* clean NiSi(010) (Pnma setting, b the shortest axis), N atom (in C6H18N3Sn; bonded to 2 C and Sn, and to Si of the surface; N-C 1.49 Å, N-Sn 2.30 Å, N-surface Si 1.89 Å) of reacted Sn(NMe2)4 (split into C6H18N3Sn (on Ni and Si) and C2H6N (on Si)), coverage 0.44 per nm²: r²SCAN+rVV10 (remark: the thin slab distorts; the surface is metastable, as it has a lower form; other products may be lower) height above the adsorbate-free surface's top heavy atom 1.9 Å
* AlN(10-10) with coadsorbed NH2 and H, one on each first-layer Al and N atom, respectively, Cl atom (bonded to Mo; Cl-Mo 2.31 Å) of intact adsorbed MoO2Cl2, coverage 1.08 per nm²: r²SCAN+rVV10 height above the adsorbate-free surface's top heavy atom 3.0 Å
* pristine iridium (111) substrate, Cl atom (bonded to W, and to Ir of the surface; Cl-W 2.55 Å, Cl-surface Ir 2.40 Å; one of 2 alike) of intact adsorbed WCl5, coverage 0.98 per nm²: r²SCAN+rVV10 height above the adsorbate-free surface's top heavy atom 2.4 Å
* α-cristobalite SiO2(101) with 4.9 F per nm², Cl atom (bonded to Ta; Cl-Ta 2.23 Å) of intact adsorbed TaCl5, coverage 0.61 per nm²: r²SCAN+rVV10 height above the adsorbate-free surface's top heavy atom 4.0 Å
* hydroxyl-covered monoclinic HfO2(001) with a bridging OH density of 7.6 × 10¹⁴ cm⁻², C atom (bonded to 3 F and C; C-F 1.32 to 1.38 Å, C-C 1.56 Å) of intact adsorbed hexafluoroacetylacetone (enol), coverage 0.95 per nm²: r²SCAN+rVV10 (remark: at best metastable, as a reacted form is lower) height above the adsorbate-free surface's top heavy atom 1.9 Å
* bare, unpassivated (-111) surface of the monoclinic polymorph of ZrO2, O atom (in C12H10Co2O6; bonded to C, and to Zr of the surface; O-C 1.15 Å, O-surface Zr 2.55 Å) of reacted dicobalt hexacarbonyl tert-butylacetylene (rearranged), coverage 0.75 per nm²: r²SCAN+rVV10 (remark: other products may be lower) height above the adsorbate-free surface's top heavy atom 1.1 Å